{"compound": "hydrogen-covered AlN(000-1)", "system": "reaction Ga(C2H5)3(g) + H* → Ga(C2H5)2* + C2H6(g) (exchange with a surface group; the molecule's C atom bonds to the surface group's H atom, and the rest of the molecule stays on the surface) at a surface N atom, H on 3 of every 4 surface atoms, 1.00 nm² slab cell", "method": "r²SCAN+rVV10", "Bader charge of the reacting N atom at the transition state [e]": -2.30, "Bader charge of the reacting H atom at the transition state [e]": 0.33, "Bader charge of the reacting Ga atom at the transition state [e]": 1.38, "Bader charge of the reacting C atom at the transition state [e]": -0.35}
{"compound": "bare GaN(10-10)", "system": "etch step *Ga + *NH2 + HF(g) → *Ga-F + NH3(g) (HF turning NH2 into NH3; once the site has reacted with 2 HF), 0.99 nm² cell", "method": "r²SCAN+rVV10", "remark": "charges from the smooth valence density", "Bader charge of the reacting N atom at the transition state [e]": -1.50, "Bader charge of the reacting F atom at the transition state [e]": -0.75, "Bader charge of the reacting H atom at the transition state [e]": 0.61}
{"compound": "a-Ta2O5 with an OH site density of 4.7 sites/nm²", "system": "reaction [C6H5N]H* + Ru(EtCp)2 → [C6H5N]Ru(EtCp)* + EtCpH (Ru(EtCp)2 = bis(ethylcyclopentadienyl)ruthenium) at a full inhibitor layer of aniline (bound by aniline + OH* → C6H6N* + H2O; 3.9 per nm²), lateral cell area: 1.27 nm²", "method": "r²SCAN+rVV10", "remark": "a spectator ligand has slipped on or left its metal; an unconfirmed saddle; one patch of a glass that a learned potential made; the slab has a lower form", "Bader charge of the reacting N atom at the transition state [e]": -1.28, "Bader charge of the reacting H atom at the transition state [e]": 0.12, "Bader charge of the reacting Ru atom at the transition state [e]": 0.76, "Bader charge of the reacting C atom at the transition state [e]": -0.10}
{"compound": "bare Mo(110) slab", "system": "reaction Mo(MeCp)(CO)2(NO) → Mo(MeCp)(CO)2* + NO* (Mo(MeCp)(CO)2(NO) = dicarbonyl(methylcyclopentadienyl)(nitrosyl)molybdenum), lateral cell area: 1.12 nm²", "method": "r²SCAN+rVV10", "Bader charge of the reacting N atom at the transition state [e]": -0.76}
{"compound": "amorphous Si3N4 with 4.3×10¹⁴ cm⁻² NH2 and 4.3×10¹⁴ cm⁻² NH", "system": "reaction Mo(MeCp)(CO)2(NO) → Mo(MeCp)(CO)(NO)* + CO (Mo(MeCp)(CO)2(NO) = dicarbonyl(methylcyclopentadienyl)(nitrosyl)molybdenum), lateral cell area: 1.16 nm²", "method": "r²SCAN+rVV10", "remark": "one patch of a glass that a learned potential made; the slab has a lower form", "Bader charge of the reacting N atom at the transition state [e]": -1.87, "Bader charge of the reacting Mo atom at the transition state [e]": 1.64, "Bader charge of the reacting C atom at the transition state [e]": 1.03}
{"compound": "bare (100) face of TiN", "system": "reaction C6H18NSi2* + H2 → SiMe3(NHSiMe3) + H* at a full inhibitor layer of hexamethyldisilazane (bound by SiMe3(NHSiMe3) → Si2C6H18N* + ½ H2; 1.7 per nm²), lateral cell area: 1.78 nm²", "method": "r²SCAN+rVV10", "Bader charge of the reacting N atom at the transition state [e]": -2.12}
{"compound": "bare W(110) slab", "system": "reaction [C6H5N]H* + HfCp2Me2 → [C6H5N]Hf(C5H5)2Me* + CH4 (HfCp2Me2 = bis(cyclopentadienyl)dimethylhafnium) at a full inhibitor layer of aniline (bound by aniline → C6H6N* + ½ H2; 2.0 per nm²), lateral cell area: 1.48 nm²", "method": "r²SCAN+rVV10", "Bader charge of the reacting N atom at the transition state [e]": -1.31, "Bader charge of the reacting H atom at the transition state [e]": 0.34, "Bader charge of the reacting Hf atom at the transition state [e]": 2.20, "Bader charge of the reacting C atom at the transition state [e]": -0.38}
{"compound": "bare Ru(0001) slab", "system": "reaction [C2H2N3]H* + Ru(EtCp)2 → [C2H2N3]Ru(EtCp)* + EtCpH (Ru(EtCp)2 = bis(ethylcyclopentadienyl)ruthenium) at a full inhibitor layer of 1,2,4-triazole (bound by triazole → C2H3N3*; 3.8 per nm²), less one molecule per cell,, lateral cell area: 1.57 nm²", "method": "r²SCAN+rVV10", "remark": "an unconfirmed saddle", "Bader charge of the reacting N atom at the transition state [e]": -1.21, "Bader charge of the reacting H atom at the transition state [e]": 0.31, "Bader charge of the reacting Ru atom at the transition state [e]": 0.90, "Bader charge of the reacting C atom at the transition state [e]": -0.17}
{"compound": "hydroxylated ZrO2(-111) in the monoclinic phase, with 4.5 bridging OH/nm²", "system": "reaction [C6H6N]* + Ru(tmm)(CO)3 → [C6H6N]Ru(tmm)(CO)2* + CO (Ru(tmm)(CO)3 = tricarbonyl(trimethylenemethane)ruthenium) at a full inhibitor layer of aniline (bound by aniline + OH* → C6H6N* + H2O; 2.3 per nm²), lateral cell area: 1.33 nm²", "method": "r²SCAN+rVV10", "remark": "an unconfirmed saddle", "Bader charge of the reacting N atom at the transition state [e]": -1.25, "Bader charge of the reacting Ru atom at the transition state [e]": 0.85, "Bader charge of the reacting C atom at the transition state [e]": 1.13}
{"compound": "native cobalt oxide, modelled as wurtzite CoO(0001) with 5.7 bridging OH/nm²", "system": "reaction C6H6N* + H2 → aniline + H* at a full inhibitor layer of aniline (bound by aniline + OH* → C6H6N* + H2O; 3.6 per nm²), lateral cell area: 1.40 nm²", "method": "r²SCAN+rVV10", "remark": "the reference surface relaxed to a lower form; the surface rearranged as it relaxed", "Bader charge of the reacting N atom at the transition state [e]": -1.23}
{"compound": "bare Cu(111) slab", "system": "reaction C2H3O2* + NH3 → AcOH + NH2* at a full inhibitor layer of acetic acid (bound by AcOH → C2H3O2* + ½ H2; 6.7 per nm²), lateral cell area: 1.48 nm²", "method": "r²SCAN+rVV10", "remark": "other bonds change too", "Bader charge of the reacting N atom at the transition state [e]": -1.26, "Bader charge of the reacting H atom at the transition state [e]": 0.60}
{"compound": "amorphous SiO2 with 4.1 OH per nm²", "system": "reaction [C6H4N3]* + Mo(CO)6 → [C6H4N3]Mo(CO)5* + CO at a full inhibitor layer of benzotriazole (bound by benzotriazole + OH* → C6H4N3* + H2O; 2.1 per nm²), 1.45 nm² cell", "method": "r²SCAN+rVV10", "remark": "an unconfirmed saddle; one patch of a glass that a learned potential made; the slab has a lower form", "Bader charge of the reacting N atom at the transition state [e]": -0.68, "Bader charge of the reacting Mo atom at the transition state [e]": 1.46, "Bader charge of the reacting C atom at the transition state [e]": 1.12}
{"compound": "a-HfO2 with an OH site density of 6.7 sites/nm²", "system": "reaction [C6H6N]* + HfCp2Me2 → Me* + [C6H6N]Hf(C5H5)2Me (HfCp2Me2 = bis(cyclopentadienyl)dimethylhafnium) at a full inhibitor layer of aniline (bound by aniline + OH* → C6H6N* + H2O; 4.2 per nm²), lateral cell area: 1.19 nm²", "method": "r²SCAN+rVV10", "remark": "one patch of a glass that a learned potential made", "Bader charge of the reacting N atom at the transition state [e]": -1.25, "Bader charge of the reacting C atom at the transition state [e]": -0.49}
{"compound": "amorphous Si2N2O functionalized with NH2 at 1.7/nm², OH at 3.4/nm² and NH at 3.4/nm²", "system": "reaction N-H* + RuO4 → N-RuO3(OH)*, lateral cell area: 1.18 nm²", "method": "r²SCAN+rVV10", "remark": "one patch of a glass that a learned potential made; the slab has a lower form", "Bader charge of the reacting N atom at the transition state [e]": -1.58, "Bader charge of the reacting H atom at the transition state [e]": 0.59, "Bader charge of the reacting Ru atom at the transition state [e]": 2.35, "Bader charge of the reacting O atom at the transition state [e]": -0.94}
{"compound": "bare Co(0001) slab", "system": "reaction aniline → NHPh* + H* (by N-H scission), lateral cell area: 0.84 nm²", "method": "r²SCAN+rVV10", "Bader charge of the reacting N atom at the transition state [e]": -1.11, "Bader charge of the reacting H atom at the transition state [e]": -0.02}
{"compound": "otherwise H-terminated 4H-SiC(000-1)", "system": "reaction NH3(g) → NH2* + H* (dissociative adsorption) at two neighbouring top atoms (bare C and bare C), 0.98 nm² slab cell", "method": "r²SCAN+rVV10", "Bader charge of the reacting N atom at the transition state [e]": -1.04, "Bader charge of the reacting H atom at the transition state [e]": 0.42}